DFT results

With PBEsol on r2SCAN geometries, we obtain for one additional Ti atom in an amorphous SiOₓ network with x = 1.5 (in the 0 charge state, mean over the most stable site of each cell) (remark: not checked against measurements; the glass is a bond-switching model; the glass settled further in some cells) a solution energy (against bulk Ti) of 2.16 eV and a solution energy (against a free Ti atom) of -3.67 eV.
With RPBE on r2SCAN geometries, we obtain for $\mathrm{Al_{Si}}$ in Ni$_{2}$Si [#62] (remark: not checked against measurements) a solution energy (against bulk Al and bulk Si) of -0.07 eV.
With PBEsol on r2SCAN geometries, we obtain for $\mathrm{In_{Pt}}$ in PtAl$_{2}$ [#225] (remark: not checked against measurements) a solution energy (against bulk In and bulk Pt) of 3.04 eV.
Calculations on In on Al's site in RuAl [Pm-3m] with r²SCAN (remark: not checked against measurements) yield a solution energy (against bulk In and bulk Al) of 2.05 eV.
Calculations on $\mathrm{Ru_{Hf}}$ in HfC [#225] with optB86b-vdW on r2SCAN geometries (remark: not checked against measurements) yield a solution energy (against bulk Ru and bulk Hf) of 4.17 eV.
With PBE0-D3(BJ) on r2SCAN+rVV10 geometries, we obtain for one Kr atom in Zr$_{2}$Al$_{2}$O$_{7}$ in non-crystalline form (lowest-energy site in one cell, centered 1.76 Å from the nearest atom of the pristine glass, shortest contact Kr–O 2.67 Å) (remark: not checked against measurements; a learned potential made the glass; bonds of the glass change) a solution energy (from the free gas, negative if bound) of 3.72 eV.
Calculations on $\mathrm{Sc_{Si}}$ in NbSi$_{2}$ [#180] with RPBE on r2SCAN geometries (remark: not checked against measurements) yield a solution energy (against bulk Sc and bulk Si) of 1.32 eV.
Calculations on an added Hf atom in a-Pd$_{80}$Si$_{20}$ (relaxed from the largest voids, site-averaged) with PBEsol on r2SCAN geometries (remark: not checked against measurements; a learned potential made the glass) yield a solution energy (against bulk Hf) of -1.71 eV.
With r²SCAN, we obtain for an added Rh atom in a-HfAl$_{2}$O$_{5}$ (total charge +3, E$_{F}$ halfway between the band edges, sample mean over cells with the metal at each cell's lowest-energy site) (remark: not checked against measurements; a learned potential made the glass; the glass settled further in some cells) a solution energy (against bulk Rh) of 4.16 eV and a solution energy (against a free Rh atom) of -1.25 eV.
With RPBE on r2SCAN geometries, we obtain for an added Ge atom in a-W$_{64}$B$_{20}$N$_{16}$ (relaxed from the largest voids, site-averaged) (remark: not checked against measurements; a learned potential made the glass; the glass settled further at some sites) a solution energy (against bulk Ge) of 0.97 eV.
With PBEsol on r2SCAN geometries, we obtain for a single Rh impurity atom in densified SiO$_{2}$ glass (total charge -1, E$_{F}$ halfway between the band edges, sample mean over cells with the metal at each cell's lowest-energy site) (remark: not checked against measurements; the glass is a bond-switching model) a solution energy (against bulk Rh) of 5.16 eV and a solution energy (against a free Rh atom) of -1.51 eV.
With r2SCAN+rVV10 on rescaled r2SCAN geometries, we obtain for the bound Br–vacancy pair, with the vacancy on the Ni site, in NiSi [#62] (Br coordinated by 5 Ni and 3 Si, one Si displaced from its site onto the Ni sublattice, vacancy formation energy included, Br from HBr with H$_{2}$ as by-product, removed Ni referenced to elemental Ni) (remark: not checked against measurements) a solution energy (without zero-point energy) of 5.94 eV and a solution energy (with zero-point energy from r2SCAN) of 5.95 eV.
Calculations on the bound Cl–vacancy pair, with the vacancy on the Si site, in TaSi$_{2}$ [#180] (Cl coordination: 5 Ta + 7 Si, incl. E$_{f}$ of the Si vacancy, μ_Cl from Cl$_{2}$(g), μ_Si from elemental Si) with PBEsol on rescaled r2SCAN geometries (remark: not checked against measurements) yield a solution energy (without zero-point energy) of 2.72 eV and a solution energy (with zero-point energy from r2SCAN) of 2.74 eV.
Calculations on $\mathrm{Sn_{Si}}$ in Ti$_{3}$SiC$_{2}$ [#194] with PBEsol on r2SCAN geometries (remark: not checked against measurements) yield a solution energy (against bulk Sn and bulk Si) of 0.56 eV.
With r2SCAN+rVV10 on r2SCAN geometries, we obtain for magnesium interstitial in amorphous SiOCN with 11% hydrogen (in the 0 charge state, mean over the most stable site of each cell) (remark: not checked against measurements; the glass is a bond-switching model; the glass settled further in some cells) a solution energy (against bulk Mg) of -0.38 eV and a solution energy (against a free Mg atom) of -2.19 eV.
With optB86b-vdW on r2SCAN geometries, we obtain for $\mathrm{Re_{i}}$ in TiAlN$_{2}$ [#141] (chemically ordered alloy) (remark: not checked against measurements) a solution energy (against bulk Re) of 10.82 eV.
With r²SCAN, we obtain for the bound O–vacancy pair, with the vacancy on the C site, in V$_{2}$AlC [#194] (O adjacent to 6 V, relative to the defect-free crystal and gas-phase O$_{2}$, pure C as reservoir for the removed C) (remark: not checked against measurements) a solution energy (without zero-point energy) of -1.95 eV and a solution energy (with zero-point energy) of -1.92 eV.
Calculations on an added Ni atom in a-Ni$_{55}$W$_{45}$ (relaxed from the largest voids, site-averaged) with PBEsol on r2SCAN geometries (remark: not checked against measurements; a learned potential made the glass) yield a solution energy (against bulk Ni) of 0.11 eV.
With r2SCAN+rVV10 on rescaled r2SCAN geometries, we obtain for $\mathrm{H_{i}}$ in CoSi [#198] (most stable position, H coordination: 3 Co + 3 Si, H source: H$_{2}$(g)) (remark: not checked against measurements) a solution energy (without zero-point energy) of 0.84 eV and a solution energy (with zero-point energy from r2SCAN) of 0.92 eV.
With r²SCAN, we obtain for $\mathrm{Na_{i}}$ in TaB$_{2}$ [#191] (remark: not checked against measurements; the ideal crystal is unstable in this method; it pushes an atom of B off its site) a solution energy (against bulk Na) of 11.59 eV.
With r2SCAN+rVV10 on rescaled r2SCAN geometries, we obtain for the bound He–vacancy pair, with the vacancy on the C site, in Ti$_{2}$AlC [#194] (He with 3 Ti in its coordination shell, energy to create the vacancy included, uptake from He gas, C removed to a pure C reservoir) (remark: not checked against measurements) a solution energy (without zero-point energy) of 5.66 eV and a solution energy (with zero-point energy from r2SCAN) of 5.74 eV.
With optB86b-vdW on r2SCAN geometries, we obtain for $\mathrm{Os_{N}}$ in Nb$_{4}$N$_{3}$ [#139] (lowest-energy inequivalent site, rich limits bounded by the elemental phases or spontaneous vacancy formation, competing compounds not considered) (remark: not checked against measurements) a solution energy (Nb-rich, Os from bulk Os) of 5.57 eV and a solution energy (N-rich, Os from bulk Os) of 8.25 eV.
With RPBE on r2SCAN geometries, we obtain for $\mathrm{Os_{Ni}}$ in NiSi$_{2}$ [#225] (Δμ$_{i}$ ≤ 0 and vacancy E$_{f}$ ≥ 0 as the only bounds on the rich limits, no limits from other compounds) (remark: not checked against measurements) a solution energy (Ni-rich, Os from bulk Os) of -0.10 eV and a solution energy (Si-rich, Os from bulk Os) of -1.04 eV.
With RPBE on r2SCAN geometries, we obtain for $\mathrm{Sb_{Ir}}$ in IrSi [#62] (Δμ$_{i}$ ≤ 0 and vacancy E$_{f}$ ≥ 0 as the only bounds on the rich limits, no limits from other compounds) (remark: not checked against measurements) a solution energy (Ir-rich, Sb from bulk Sb) of 2.92 eV and a solution energy (Si-rich, Sb from bulk Sb) of 1.59 eV.
Calculations on $\mathrm{Ru_{Sc}}$ in ScAl [#221] with r²SCAN (remark: not checked against measurements; may not be converged with the cell's size) yield a solution energy (against bulk Ru and bulk Sc) of 0.44 eV.
With r²SCAN, we obtain for Ge on W's site in WN [Pm-3m] (remark: not checked against measurements) a solution energy (against bulk Ge and bulk W) of 4.13 eV.
With RPBE on r2SCAN geometries, we obtain for $\mathrm{Cd_{C}}$ in TaC [#225] (remark: not checked against measurements) a solution energy (against bulk Cd and diamond) of 7.47 eV.
Calculations on $\mathrm{Mo_{Ni}}$ in Ni$_{2}$Al$_{3}$ [#164] (Δμ$_{i}$ ≤ 0 and vacancy E$_{f}$ ≥ 0 as the only bounds on the rich limits, no limits from other compounds) with PBEsol on r2SCAN geometries (remark: not checked against measurements) yield a solution energy (Ni-rich, Mo from bulk Mo) of 3.24 eV and a solution energy (Al-rich, Mo from bulk Mo) of 1.68 eV.
Calculations on $\mathrm{Bi_{Mo}}$ in Mo$_{3}$Si [#223] with optB86b-vdW on r2SCAN geometries (remark: not checked against measurements) yield a solution energy (against bulk Bi and bulk Mo) of 4.96 eV.
With optB86b-vdW on r2SCAN geometries, we obtain for $\mathrm{Rh_{Si}}$ in WSi$_{2}$ [#139] (Δμ$_{i}$ ≤ 0 and vacancy E$_{f}$ ≥ 0 as the only bounds on the rich limits, no limits from other compounds) (remark: not checked against measurements; may not be converged with the cell's size) a solution energy (W-rich, Rh from bulk Rh) of 1.55 eV and a solution energy (Si-rich, Rh from bulk Rh) of 2.01 eV.
Calculations on an added Ir atom in a-GeO$_{2}$ (in the 0 charge state, mean over the most stable site of each cell) with r2SCAN+rVV10 on r2SCAN geometries (remark: not checked against measurements; a learned potential made the glass) yield a solution energy (against bulk Ir) of 2.96 eV and a solution energy (against a free Ir atom) of -4.62 eV.
Calculations on $\mathrm{Pt_{B}}$ in TiB$_{2}$ [#191] with r²SCAN (remark: not checked against measurements; may not be converged with the cell's size) yield a solution energy (against bulk Pt and bulk B) of 5.49 eV.